First-principles data

Q: What does DFT-r2SCAN give for HfIn2Pd5 [No. 139]?
A: The product of resistivity and electron mean free path along the least favourable axis is 28.4 ×10⁻¹⁶ Ω m².

Q: What does DFT-r2SCAN give for Sr3Ni7B2 [R-3m]?
A: The imaginary dielectric function ε2 (interband only) at 3 eV is 10 and the imaginary dielectric function ε2 (interband only) at 5 eV is 6.7.

Task: estimate the DFT-r2SCAN result for BaCaMg6 [No. 38].
Answer: ΔHf 0.0 eV per atom

Q: What does DFT-r2SCAN give for O4SeZn [No. 82]?
A: The stiffness matrix element C16 is 0.4 GPa.